The etch step (*N)2Si(OH)2 + H2O(g) → (*N)Si(OH)3 + *NH (H2O breaking the Si-N back bond; once the site has reacted with 1 H2O) on Si3N4 (amorphous, surface NH2: 4.3 nm⁻², surface NH: 4.3 nm⁻²) (Si site, starting coordination 2 O (1.65, 1.66 Å) + 2 N (1.74, 1.74 Å), rupture of the 1.74 Å bond, lateral cell area 1.16 nm²) was studied in r2SCAN+rVV10 (remark: one patch of a glass that a learned potential made; one site of one small amorphous model; the surface is metastable, as it has a lower form), where its zero-point correction to the activation barrier (from the adsorbed state) equals -0.05 eV, its zero-point correction to the transition-state energy (relative to the separated reactants) equals 0.05 eV and its zero-point correction to the adsorption energy before reaction equals 0.1 eV.
Within r2SCAN+rVV10, the reaction O-InEt2* + H2O → O-InEt(OH)* + C2H6 (co-reactant's ligand exchange; following O-H* + InEt3 → O-InEt2* + C2H6; the grafted In is bonded to one O and one OH of the surface) on (101)-oriented alpha-cristobalite SiO2 with a silanol number of 4.9 OH/nm2 (all single silanols) (periodic cell with a 1.63 nm² cross section) is found to have a zero-point correction to the activation barrier (from the adsorbed state) of -0.12 eV, a zero-point correction to the transition-state energy (relative to the separated reactants) of -0.03 eV and a zero-point correction to the reaction energy (from the separated reactants to the separated products) of 0.05 eV.